Calculations on the Si adatom on Si/Ti-terminated Mn5Si3-type Ti5Si3(0001) (ideal cut, lowest-energy termination) with DFT-PBEsol (remark: the same calculation in r2SCAN missed its lab check on pure metals' adatoms; uses lower magnetic states in which it wasn't relaxed) yield a migration energy E$_{m}$ of 1.74 eV, a sum of formation and migration energies for diffusion, stoichiometric composition at 300 °C of 2.91 eV and a migration barrier counted from the lowest metastable state on its path of 1.18 eV.
Calculations on MoCl5 adsorbed on a full inhibitor layer of (dimethylamino)trimethylsilane (bound by SiMe3(NMe2) → SiC5H14N* + ½ H2; 2.0 per nm²), less one molecule per cell, on clean Mo(110) (1.54 nm² cell) with transition-state theory on r2SCAN+rVV10 (remark: not checked against measurements; with estimated vibrations) yield an Arrhenius activation energy for molecular desorption (400 °C) of 7.21 eV, a log10 of the desorption prefactor of the molecularly adsorbed species in s⁻¹ at 400 °C of 18.1, a log10 k$_{des}$ (k$_{des}$ in s⁻¹) for desorption of the intact molecule at 250 °C of -51.4, a log10 k$_{des}$ (k$_{des}$ in s⁻¹) for desorption of the intact molecule at 400 °C of -35.9 and a log10 k$_{des}$ (k$_{des}$ in s⁻¹) for desorption of the intact molecule at 550 °C of -26.1.
Calculations on vacant O site near the boundary between non-crystalline HfO$_{2}$ and non-crystalline SiO$_{2}$ (1.5 Å into the amorphous SiO2 from interface 1, total charge +2, reaction: H in the O vacancy + H on a nearby anion → the vacancy + H2) with HISS (remark: one path at one site in one model; the reactants have a lower arrangement; not checked against measurements) yield a reaction energy (negative = exothermic) of -0.16 eV.
With ωB97M-V/C-PCM//B3LYP-D4, we obtain for the aqueous cleavage of the Si-Ge bond of Si(GeH3)2(OH)-GeH3 (a cluster model of SiGe) by HF (3 further explicit waters, etchant at 1 mol/L, associative path) (remark: this method missed its lab check; in ωB97M-V/SMD it lies below a neighboring minimum, so is no barrier from that side) a ΔG$_{TS1}$ vs. isolated reactants (Si–F bond making plus 2 H transfers, T = 25 °C) of 66.6 kJ/mol and a ΔG(TS3, 2 H transfers) vs. separated reactants at 25 °C of 66.2 kJ/mol.
With r2SCAN+rVV10//rev-vdW-DF2, we obtain for the reaction CH2CH* → C2H2* + H* on Si-terminated hexagonal MoSi2(10-11) (remark: the same calculation in rev-vdW-DF2 missed its lab check; the saddle has no imaginary mode on a rigid slab; the barrier may be too low, as DFT didn't follow the whole path) an activation energy (E$_{a}$) relative to the adsorbed reactant state of 0.91 eV.
With r2SCAN+rVV10, we obtain for the etch step (*O)3SiF + H2(g) → (*O)2SiHF + *OH (H2 breaking the Si-O back bond) on low-cristobalite SiO$_{2}$(101) carrying 4.9 single silanol (≡Si–OH) sites per nm² (1.63 nm² cell) a length of the newly formed Si–H bond in the product of 1.46 angstrom and a length of the newly formed O–H bond in the product of 0.96 angstrom.
With r2SCAN-D4//ωB97X-D3(BJ), we obtain for gaseous TiF (name: titanium monofluoride) a VIE of 7.19 eV.
With HSE06 on r2SCAN geometries, we obtain for an In atom (bonded to 5 O at 2.11 to 2.25 Å) in a-InGaZnO$_{4}$ at a low density of 5.24 g/cm³ (defect-free, quenched sample 2) (remark: such values missed their lab check, which had only other elements; a learned potential made the glass; the sign means little, as η is near 1) a ¹¹⁵In nuclear quadrupole coupling constant (C_Q) of 244 MHz.